{"formula": "β-Si3N4(10-10) with 4.5 NH2 and 4.5 NH per nm², after adsorbing 3.0 HCl per nm²", "case": "1.32 nm² cell", "xc": "rev-vdW-DF2//r2SCAN+rVV10", "modification-induced vacuum level shift, measured against the potential deep inside the slab [eV]": 1.40}
{"formula": "Ga2O3 (amorphous)", "case": "O atom (bonded to 3 Ga; 3.80 Å from the defect) at interstitial H (charge +1; as a hydroxyl; nearest metals Ga at 2.4 Å, Ga at 2.5 Å, Ga at 2.8 Å, Ga at 3.0 Å and Ga at 3.1 Å)", "xc": "HSE06 on r2SCAN geometries", "remark": "such values missed their lab check; a learned potential made the glass; includes a lasting rearrangement of the glass", "¹⁷O C_Q [MHz]": 5.78}
{"formula": "amorphous phase of GeO2", "case": "one triplet O2 molecule, most stable location in one simulation box, center-to-nearest-atom distance in undisturbed glass: 3.07 Å, shortest O···O contact: 2.93 Å", "xc": "PBE0-D3(BJ) on r2SCAN+rVV10 geometries", "remark": "not checked against measurements; a learned potential made the glass; the search can miss sites where the gas takes an electron or reacts", "solution energy E_sol (gas-phase reference, negative = bound) [eV]": -0.19}
{"formula": "In2O3 (amorphous)", "case": "In atom (bonded to 5 O; 3.09 Å from the defect) at an O vacancy with one H 2.8 Å away (charge -1; as H on metal; the missing O was bonded to 4 In; the metals nearest to the vacant site are In at 1.8 Å, In at 2.1 Å, In at 2.1 Å, In at 2.6 Å and In at 3.7 Å)", "xc": "r²SCAN", "remark": "not checked against measurements; a learned potential made the glass; it may ionize in a larger cell; metals trap two of the electrons, and in HSE06 such forms are almost never as stable as charge +1; without the cell's charged background, about 0.2 eV higher per unit of positive charge; with the core hole its sign may differ", "In 1s BE shift (initial state only) vs. mean In BE of the defect-free film [eV]": 0.32, "defect-induced initial-state shift in the In 1s binding energy of the same atom [eV]": 0.08}
{"formula": "thermally driven ALD of Pt on Pt(111) with platinum 2,4-pentanedionate, Pt(C5H7O2)2, followed by N2O", "case": "doses: 10 Pa for 2 s then 100 Pa for 10 s, with 5 s purges, acac: acetylacetonate", "xc": "a mean-field microkinetic model on RPBE//rev-vdW-DF2 (worse than guessing on published processes)", "remark": "this model missed its lab check; the model has no sink for the precursor's carbon, so any that stays limits growth; no growth of Pt; that may be false, as this functional puts deposition too far uphill", "net Pt gain per ALD cycle at a substrate temperature of 100 °C [atoms/nm²]": 0.00, "net Pt gain per ALD cycle at a substrate temperature of 200 °C [atoms/nm²]": 0.00, "net Pt gain per ALD cycle at a substrate temperature of 300 °C [atoms/nm²]": 0.00, "net Pt gain per ALD cycle at a substrate temperature of 400 °C [atoms/nm²]": 0.00}
{"formula": "reaction AlH3(N(CH3)3)* → AlH2(N(CH3)3)* + H* on Al-terminated θ-CuAl2(001) precovered with 6.2 I per nm²", "case": "1.46 nm² surface supercell", "xc": "harmonic transition-state theory on rev-vdW-DF2", "remark": "this method missed its lab check on clean surfaces' barriers; the layer rearranges into a higher form than its reference, and a lower one may exist; may be too fast, as any rise to the separated fragments isn't counted", "log10 of the forward rate coefficient in s⁻¹ at 200 °C": 7.3, "log10 of the forward rate coefficient in s⁻¹ at 300 °C": 8.3, "log10 of the forward rate coefficient in s⁻¹ at 400 °C": 9.0}
{"formula": "amorphous phase of SrTiO3", "case": "reaction Sr-O + H2 → Sr-H + H-O of one molecule with one Sr-O bond, site: 2.48 Å Sr–O bond (typical), attacked Sr CN 6 (O), leaving O with 1 Ti and 3 Sr neighbours at 99°, 110° and 149° to the bond, transition state", "xc": "r2SCAN+rVV10", "remark": "a learned potential made the glass; other bonds change too; reducing the cations instead may be far more favourable; the attacked bond doesn't fully break", "partial charge of the attacked strontium from Bader analysis [e]": 1.58, "QTAIM charge of the leaving O atom [e]": -1.30, "Bader charge of the molecule-derived attacking H [e]": -0.65, "q_Bader(transferred H) [e]": 0.53}
{"formula": "the reaction Rh(cod)* + O* → Rh(cyclo[CCH2CH2CHCHCH2CH2CH])* + OH* on Rh(100)", "case": "cod: 1,5-cyclooctadiene", "xc": "harmonic transition-state theory on rev-vdW-DF2", "remark": "this method missed its lab check on barriers", "common logarithm of the rate constant of the forward reaction in s⁻¹ per site, at 200 °C and unit coverages": 5.9, "common logarithm of the rate constant of the forward reaction in s⁻¹ per site, at 300 °C and unit coverages": 7.0, "common logarithm of the rate constant of the forward reaction in s⁻¹ per site, at 400 °C and unit coverages": 7.7, "base-10 logarithm of the per-site reverse rate constant in s⁻¹ at 300 °C and unit coverages": 5.5}
{"formula": "the aqueous cleavage of the Ge-Ge bond of GeH(GeH3)2-GeH3 (a cluster model of germanium) by acid hydrolysis with H3O⁺", "case": "3 further explicit waters, etchant at 1 mol/L, dissociative path", "xc": "ωB97M-V/C-PCM//B3LYP-D4", "remark": "this method missed its lab check; the change with temperature is unreliable; ωB97M-V's barriers for Ge and SiGe are far above those from measured etch rates", "base-10 logarithm of the per-bond Eyring rate in s⁻¹ at 80 °C and an etchant concentration of 1 mol L⁻¹": -19.7, "base-10 logarithm of the per-bond Eyring rate in s⁻¹ at 160 °C and an etchant concentration of 1 mol L⁻¹": -15.3}
{"formula": "a single Co adatom on two layers of pseudomorphic Rh on Ru(0001)", "xc": "GGA-PBEsol", "remark": "the same calculation in r2SCAN+rVV10 missed its lab check on metal adatoms; the added element's arrangement is assumed", "Ead, free-atom reference (negative for exothermic adsorption) [eV]": -4.666}
{"formula": "monoclinic ZrO2", "sg": "P21/c", "case": "Se on O's site, on the O site with 4 Zr neighbours at a mean 2.21 Å, net spin 0 μB at charge +4 and 1 μB at charge +3, in a metastable form at charge +3", "xc": "HSE06 + one-dimensional multiphonon theory", "remark": "it has rearranged away from the named sites; one charge is never the lowest (negative U); the carrier changes its orbital on the way; from an extrapolated curve; near or past the s-wave limit, so it only shows fast capture; such values missed their lab check badly, and real capture can be far faster", "σn(T = 300 K) for direct multiphonon capture of an electron at a defect of charge +4 [cm²]": 5.6e-14, "σn(T = 150 K) for direct multiphonon capture of an electron at a defect of charge +4 [cm²]": 8.3e-14, "σn(T = 450 K) for direct multiphonon capture of an electron at a defect of charge +4 [cm²]": 4.9e-14, "electron trapping coefficient at 300 K via direct multiphonon emission, trap charge state +4 prior to capture [cm³/s]": 3.8e-07, "Ea of the electron capture cross section around 300 K, defect initially in charge state +4 [eV]": -0.01}
{"formula": "single Co adatom on Al(111) with Ga in a quarter of its top layer", "xc": "r2SCAN+rVV10", "remark": "the adatom is metastable, as it's lower once it enters or rearranges the surface; functionals disagree on its spin; the added element's arrangement is assumed", "place-exchange energy with a surface atom [eV]": -1.850}
{"formula": "Os", "sg": "P63/mmc", "case": "dissolved Ag", "xc": "RPBE on r2SCAN geometries", "remark": "the same calculation in r2SCAN missed its lab check on differences between solutes", "activation energy for vacancy-mediated diffusion at equilibrium, referenced to the most stable site [eV]": 5.48}
{"formula": "reaction Al(CH3)3* → Al(CH3)2* + CH3* on Al-terminated RuAl(100) precovered with 2.5 (EtCp) per nm²", "case": "1.61 nm² surface supercell", "xc": "optB88-vdW//rev-vdW-DF2", "remark": "the same calculation in rev-vdW-DF2 missed its lab check on clean surfaces' barriers; the barrier may be far too high, as the path may not begin at the reactant's lowest pose; the saddle has no imaginary mode on a rigid slab; the layer rearranges into a higher form than its reference, and a lower one may exist; the search may have missed a lower arrangement of the layer; it binds differently on the clean surface; the clean surface's cell may differ in width", "transition-state destabilisation relative to the clean surface, both energies referenced to the gas (positive = less stable) [eV]": 0.64}
{"formula": "one F atom replacing one O atom in amorphous In-Ga-Zn oxide (In:Ga:Zn atomic ratio 3:1:2)", "case": "per-site values, averaged", "xc": "HISS", "remark": "a learned potential made the glass; not checked against measurements; the sites that gave a value needn't be typical; some of the neutral vacancies are shallow in r2SCAN, and may ionise in a larger cell", "Fermi level, counted upwards from the conduction band minimum, at which the ion takes two electrons and parts into a neutral O vacancy and a distant ion (charge +1) [eV]": 0.30}
{"formula": "GaN(0001), with three Cl for every four top Ga atoms", "case": "one impact of a neutral 25 eV Ar atom, incident along the normal, on a line that passes 1.42 Å from Cl 1.8 Å above the top and 0.16 Å from Ga 0.1 Å below the top, slab at 0 K, depths below the host's highest atom, negative above it", "xc": "r2SCAN molecular dynamics", "remark": "one trajectory, not a mean", "projectile's kinetic energy 1.2 fs into the simulation [eV]": 25.03, "projectile's kinetic energy 7.1 fs into the simulation [eV]": 24.96, "projectile's kinetic energy 13 fs into the simulation [eV]": 24.20, "projectile's kinetic energy 19.2 fs into the simulation [eV]": 20.93, "projectile's kinetic energy 26.1 fs into the simulation [eV]": 15.28, "projectile's kinetic energy 34 fs into the simulation [eV]": 12.52}
{"formula": "amorphous oxide of In and Ga in the atomic ratio 2:1", "case": "In atom (bonded to 6 O; 3.80 Å from the defect) at interstitial H (charge -1; as a hydroxyl; nearest metals In at 2.1 Å, In at 2.4 Å, In at 2.4 Å, In at 2.7 Å and In at 2.8 Å)", "xc": "r²SCAN", "remark": "not checked against measurements; a learned potential made the glass; the structure isn't a minimum in HSE06; it may ionize in a larger cell; metals trap two of the electrons, and in HSE06 such forms are almost never as stable as charge +1; without the cell's charged background, about 0.2 eV higher per unit of positive charge; with the core hole its sign may differ", "In 1s BE shift (initial state only) vs. mean In BE of the defect-free film [eV]": -0.13, "defect-induced initial-state shift in the In 1s binding energy of the same atom [eV]": -0.04}
{"formula": "HF2⁻ attack on a GeH(SiH3)2-OH cluster representing SiGe with Ge–O bond rupture in aqueous medium", "case": "with 3 extra explicit water molecules and 1 M etchant, via an associative route", "xc": "ωB97M-V/C-PCM//B3LYP-D4", "remark": "this method missed its lab check; no saddle was found, so a constrained structure stands in for it", "ΔG of TS1 for Ge-F bond formation at 25 °C with respect to the separate reactants [kJ/mol]": 52.2, "free energy at 25 °C of the third activated complex (cleavage of the Ge-O bond) with the separated reactants taken as zero [kJ/mol]": 33.4}
{"formula": "α-quartz SiO2(0001) with 9.7 geminal silanols per nm², after adding 5.6 HCl per nm²", "case": "one impact of a neutral 25 eV Ar atom, incident along the normal, on a line that passes 1.41 Å from Cl 2.6 Å above the top and 1.92 Å from H 2.7 Å above the top, slab at 0 K, depths below the host's highest atom, negative above it", "xc": "r2SCAN molecular dynamics", "remark": "one trajectory, not a mean", "projectile depth in the 34 fs snapshot [angstrom]": -2.83, "projectile depth in the 41.3 fs snapshot [angstrom]": -2.28, "projectile depth in the 86.8 fs snapshot [angstrom]": -0.31, "projectile depth in the 234.8 fs snapshot [angstrom]": -1.78, "projectile depth in the 341.4 fs snapshot [angstrom]": -3.65, "projectile depth in the 467.9 fs snapshot [angstrom]": -6.36}
{"formula": "inward diffusion of O at the N-terminated ε-TaN(10-11) surface", "case": "O areal density 1.2 nm⁻², initial state: most stable surface site, final state: most stable subsurface site no deeper than 2.15 Å", "xc": "r2SCAN+rVV10 + harmonic transition-state theory on rescaled rev-vdW-DF2 geometries and vibrations", "remark": "not checked against measurements", "log₁₀ k (T = 200 °C, k in s⁻¹)": -15.9, "log₁₀ k (T = 300 °C, k in s⁻¹)": -10.9, "log₁₀ k (T = 400 °C, k in s⁻¹)": -7.5}
{"formula": "amorphous oxide of Ga and Zn in the atomic ratio 1:1", "case": "O atom (neighbours Ga at 1.99 Å (which has 5 O), Zn at 2.00 Å (6 O), Zn at 2.04 Å (4 O), Ga at 2.05 Å (5 O)), non-defective cell, melt-quench realization 4, spectrum broadened by 1 eV, photon energies calibrated using the experimental ZnO peak", "xc": "LAK with a full core hole on r2SCAN geometries", "remark": "not checked against measurements; a learned potential made the glass", "peak absorption cross section at the oxygen K edge (1st peak out of 2) [Mb]": 0.94, "X-ray absorption cross-section σ at the 2nd of 2 O K-edge peaks [Mb]": 0.97}
{"formula": "c-BN", "case": "V_B-Fe_B complex, in the lowest-lying minimum on its diffusion path", "xc": "GGA-PBEsol", "remark": "not checked against measurements", "lowest principal elastic dipole moment at charge -3 and EF = Ev (positive sign: defect expands the lattice) [eV]": 13.1, "elastic dipole P_mid (intermediate eigenvalue, positive for outward expansion of the crystal), charge -3, EF = VBM [eV]": 25.3, "maximum eigenvalue of the elastic dipole tensor Pij for q = -3 and EF = E_VBM (positive = expansive) [eV]": 31.1}
{"formula": "Mn_3 cluster on 1L-MoSe2", "case": "most stable horizontal arrangement", "xc": "r2SCAN+rVV10", "d_min(Mn-Mn) in the cluster [angstrom]": 2.84, "closest contact with a surface Se atom [angstrom]": 2.59, "net Bader charge of the cluster [e]": 1.30, "sum of the Hirshfeld spin moments of the cluster atoms [μB]": 14.1, "cluster–substrate binding energy excluding the relaxation of the detached cluster (positive = bound) [eV]": 2.44}
{"formula": "amorphous oxide of In and Zn in the atomic ratio 1:3", "case": "O atom (neighbours Zn at 1.87 Å (which has 4 O), Zn at 1.88 Å (4 O), Zn at 1.93 Å (4 O); 2.94 Å from the defect) at an O vacancy (charge 0; the missing O was bonded to 2 In and 1 Zn; nearest metals In at 2.0 Å, In at 2.1 Å, Zn at 2.6 Å, Zn at 2.8 Å and Zn at 3.4 Å), broadened by 1 eV, energy scale aligned to the experimental peak of ZnO", "xc": "r2SCAN with half a core hole", "remark": "not checked against measurements; a learned potential made the glass; it may ionize in a larger cell", "peak absorption cross section at the oxygen K edge (1st peak out of 4) [Mb]": 1.08, "X-ray absorption cross-section σ at the 2nd of 4 O K-edge peaks [Mb]": 0.90, "O K-edge XANES peak cross-section (peak 3 of 4) [Mb]": 0.69, "O K-edge XAS peak cross-section (peak 4 of 4) [Mb]": 0.59}